DFT results

[DFT (r2SCAN)] Sr4Pd3Zn [Pmm2]: mean Bader charge (Sr) = 1.28 e, mean Bader charge (Pd) = -1.44 e, mean Bader charge (Zn) = -0.81 e
[DFT (r2SCAN)] Al3ZnLa3Ge2 [No. 189]: mean Bader charge (La) = 1.32 e, mean Bader charge (Zn) = -1.01 e, mean Bader charge (Al) = 0.11 e, mean Bader charge (Ge) = -1.63 e
[DFT (r2SCAN)] Y4Rh [I41/amd]: mean Bader charge (Y) = 0.80 e, mean Bader charge (Rh) = -3.06 e
[r2SCAN+U] TiGeF6 [No. 225]: mean Bader charge (Ti) = 2.59 e, mean Bader charge (Ge) = 1.67 e, mean Bader charge (F) = -0.71 e
[DFT (r2SCAN)] Zn12Au7Ca2 [No. 174]: mean Bader charge (Ca) = 1.46 e, mean Bader charge (Au) = -1.02 e, mean Bader charge (Zn) = 0.35 e
[DFT (r2SCAN)] Ga2Co4La3 [No. 12]: mean Bader charge (La) = 1.20 e, mean Bader charge (Co) = -0.63 e, mean Bader charge (Ga) = -0.55 e
[DFT (r2SCAN)] beta-VNaO3: mean Bader charge (Na) = 0.90 e, mean Bader charge (V) = 2.28 e, mean Bader charge (O) = -1.06 e
[DFT (r2SCAN)] alpha'-Sr2SiO4 [Pnma]: mean Bader charge (Sr) = 1.64 e, mean Bader charge (Si) = 3.29 e, mean Bader charge (O) = -1.64 e
[DFT (r2SCAN)] Al6YCa [No. 25]: mean Bader charge (Ca) = 1.27 e, mean Bader charge (Y) = 1.43 e, mean Bader charge (Al) = -0.45 e
[r2SCAN+rVV10] YK2SbSe4 [No. 10]: mean Bader charge (K) = 0.79 e, mean Bader charge (Y) = 1.97 e, mean Bader charge (Sb) = 1.10 e, mean Bader charge (Se) = -1.16 e
[r2SCAN+rVV10] OsTl2Br2Cl4 [No. 12]: mean Bader charge (Tl) = 0.76 e, mean Bader charge (Os) = 1.39 e, mean Bader charge (Br) = -0.43 e, mean Bader charge (Cl) = -0.52 e
[r2SCAN+rVV10] RhKP [No. 129]: mean Bader charge (K) = 0.60 e, mean Bader charge (Rh) = -0.15 e, mean Bader charge (P) = -0.41 e